DFT results

r²SCAN+rVV10 gives Ca5Sb2Te3Cl10 in #164 a net magnetization of 0.00 Bohr magnetons per atom.
GGA-PBE predicts that RbGdTe4 (rubidium gadolinium telluride) in #125 has a net magnetization of 0.00 Bohr magnetons per atom.
r²SCAN+U predicts that MnO in Pa-3 has a net magnetization of 0.00 Bohr magnetons per atom.
r²SCAN predicts that beta-CdP2O6 has a net magnetization of 0.00 Bohr magnetons per atom.
r²SCAN+rVV10 gives Ta2S (tantalum sulfide) in #164 a net magnetization of 0.00 Bohr magnetons per atom.
GGA-PBE gives LaAsTe in P4/nmm a net magnetization of 0.00 Bohr magnetons per atom.
GGA-PBE gives HfB12 (hafnium boride) in #225 a net magnetization of 0.00 Bohr magnetons per atom.
r²SCAN predicts that Ti2CN in #123 has a net magnetization of 0.00 Bohr magnetons per atom.
r²SCAN gives VSO4 in Cmcm a net magnetization of 0.00 Bohr magnetons per atom.
HSE gives SnO2 in C2/m a net magnetization of 0.00 Bohr magnetons per atom.
r²SCAN+rVV10 predicts that CsAlAs2S5 in #5 has a net magnetization of 0.00 Bohr magnetons per atom.
r²SCAN gives CsNO3 in #194 a net magnetization of 0.00 Bohr magnetons per atom.
r²SCAN+U predicts that Mn3Cl8 in C2/m has a net magnetization of 0.00 Bohr magnetons per atom.
r²SCANh predicts that LiTlS2 (lithium thallium sulfide) in #166 has a net magnetization of 0.00 Bohr magnetons per atom.
r²SCAN predicts that intermetallic TaFe in #221 has a net magnetization of 0.49 Bohr magnetons per atom.
r²SCANh predicts that Sr2Lu2O5 in Cmcm has a net magnetization of 0.00 Bohr magnetons per atom.